Computed values

r²SCAN+rVV10 run on tetragonal Cu2SrSiSe4 [I-42m, No. 121] finished: bulk modulus = 56 GPa
r²SCANh run on tetragonal GaAg2BO4 [I-4, No. 82] finished: computed band gap = 1.80 eV
r²SCAN run on triclinic Y6Lu5PbO18 [P1, No. 1] finished: density = 7.21 g/cm³, energy above competing phases = 76 meV/atom, cohesive energy = 6.91 eV/atom
r²SCAN run on brizziite (sodium antimonate), spin-restricted finished: shear modulus = 42.9 GPa, Young's modulus = 110 GPa
r²SCAN run on rhombohedral Fe4MnTiSi2 [R-3m, No. 166] finished: computed band gap = 0.00 eV
G0W0@r²SCAN (with r²SCAN's spin-orbit coupling added) run on PbSiF6 [R-3m] finished: computed least direct gap by G0W0 with spin-orbit coupling = 9.32 eV, computed excess of the least direct gap over the band gap by G0W0 with spin-orbit coupling = 0.28 eV
r²SCAN run on CuZnAl2GeAs3Se2 [C222] finished: formation energy = -0.50 eV/atom
r²SCAN run on orthorhombic AgCaAsO4(120) [Pnma, No. 62] finished: surface energy = 0.61 J/m2